DFT results

Co₂Hf₂Zn₃ (C2/m, monoclinic)
functional: DFT (r2SCAN)
electrons per atom (filled shells, Hf 5d): 3.4
band centre from the Fermi level (filled shells, Hf 5d): -2.40 eV
electrons per atom (filled shells, Co 3d): 7.9
band centre from the Fermi level (filled shells, Co 3d): -2.24 eV
electrons per atom (filled shells, Zn 3d): 9.9
band centre from the Fermi level (filled shells, Zn 3d): -7.52 eV

Ca₃SnTe₄ (P4/mmm, tetragonal)
functional: r2SCAN+rVV10
elastic constant (C11): 78.8 GPa
elastic constant (C12): 38.7 GPa
elastic constant (C13): 12.0 GPa
elastic constant (C33): 103 GPa
elastic constant (C44): 17.4 GPa
elastic constant (C66): 47.1 GPa

O₈RbS₂U (P6₃/mmc, hexagonal)
functional: r2SCAN+U
nearest neighbours (S–O): 1.48 Å
nearest neighbours (U–O): 2.50 Å
nearest neighbours (Rb–O): 3.15 Å

BaCrO₄Y (Pnma, orthorhombic)
functional: r2SCAN+U
net magnetic moment: 0.00 μB/atom

Y₂CH₂ (P3̄m1, trigonal)
functional: DFT (r2SCAN)
interband ε2 (0.5 eV): 0.00
interband ε2 (0.75 eV): 0.13
interband ε2 (1 eV): 4.3
interband ε2 (1.25 eV): 5.9
interband ε2 (1.5 eV): 6.9
interband ε2 (2 eV): 8.8

NpO₆Y₂ (P4₂/mnm, tetragonal)
functional: DFT (r2SCAN)
electron density of states mass: 3.2 m_e
effective density of conduction states at 300 K: 1.5e+20 per cm³
distance to the next conduction band of its spin: 0.03 eV
distance to the conduction bottom of the other spin: 0.09 eV
hole density of states mass: 27 m_e
effective density of valence states at 300 K: 3.6e+21 per cm³

TaAu8 (I4/mmm)
functional: DFT (r2SCAN)
mean Bader charge (Ta): 1.39 e
mean Bader charge (Au): -0.17 e

Cd₂CuO₈P₂ (P1̄, triclinic)
functional: DFT (r2SCAN)
elastic constant (C11): 139 GPa
elastic constant (C12): 66.5 GPa
elastic constant (C13): 64.1 GPa
elastic constant (C22): 120 GPa
elastic constant (C23): 73.5 GPa
elastic constant (C33): 140 GPa

BBa₂Pt₆Si (R3̄m, rhombohedral)
functional: DFT (r2SCAN)
resistivity times mean free path along worst axis: 151 ×10⁻¹⁶ Ω m²

AsMn₃N (I4/mcm, tetragonal)
functional: DFT (r2SCAN)
resistivity times mean free path along worst axis: 107 ×10⁻¹⁶ Ω m²

Bi4Si3O12 (I-43d)
functional: DFT (r2SCAN)
electrons per atom (filled shells, O 2p): 5.1
band centre from the valence band top (filled shells, O 2p): -2.73 eV

Au₃MgPd₁₂ (P4/mmm, tetragonal)
functional: DFT (r2SCAN)
net magnetic moment: 0.08 μB/atom